First-principles data

Task: estimate the r2SCAN meta-GGA result for Mg<sub>2</sub>Pd<sub>3</sub>Zn<sub>4</sub> in C2/m.
Answer: C<sub>46</sub> 4.6 GPa

Task: estimate the r2SCAN+U result for Mn2Ti3O8 in C2/m.
Answer: C<sub>44</sub> 67.4 GPa, C<sub>55</sub> 48.7 GPa, C<sub>66</sub> 17.8 GPa, C<sub>15</sub> 18.7 GPa, C<sub>25</sub> -8.2 GPa and C<sub>35</sub> -56.9 GPa